Q: What does DD-r2SCAN give for a vacancy of Ge in alpha-quartz GeO2 (space group P3121) (net spin 0 μB at charge -2 and 1 μB at charge -3, in a metastable form at charge -2) (remark: one charge is never the lowest (negative U); an unsure charge correction)?
A: The transition level above valence band (-2/-3) is 5.80 eV and the transition level below conduction band (-2/-3) is 2.02 eV.

Q: What does hybrid DFT (HSE06) give for iridium on the zirconium site (Ir(Zr)) in monoclinic O₂Zr (space group P2₁/c, monoclinic) (total magnetic moment 1 μB for q = 0 and 0 μB for q = -1)?
A: The transition level above valence band (0/-1) is 2.60 eV and the transition level below conduction band (0/-1) is 2.69 eV.

Task: estimate the r2SCAN+rVV10 result for the band of the bend of NH bonded to two Si (mixed with the antisymmetric Si-N stretch of NH bonded to two Si; one mode per cell) at the reacting site after the step O-H* + Hf(NMe2)4 → O-Hf(NMe2)3* + HNMe2 on β-Si₃N₄(0001) with OH and NH coverages of 6.0 and 6.0 nm⁻² (in-plane cell area of 1.5 nm²) (remark: not checked against measurements; the product may have lower forms).
Answer: infrared intensity (per cell, field normal to the surface) 3.0 km/mol

Q: What does G0W0@ωB97X-D3(BJ)//ωB97X-D3(BJ) give for gaseous RhCp(CO)(PMe3) (name: carbonyl(cyclopentadienyl)(trimethylphosphine)rhodium) (remark: not checked against measurements)?
A: The binding energy of occupied level 13 (counted from the highest, with levels of like energy grouped) is 14.3 eV, the binding energy of occupied level 14 (counted from the highest, with levels of like energy grouped) is 14.5 eV, the binding energy of occupied level 15 (counted from the highest, with levels of like energy grouped) is 14.5 eV, the binding energy of occupied level 16 (counted from the highest, with levels of like energy grouped) is 14.8 eV, the binding energy of occupied level 17 (counted from the highest, with levels of like energy grouped) is 15.2 eV and the binding energy of occupied level 18 (counted from the highest, with levels of like energy grouped) is 15.2 eV.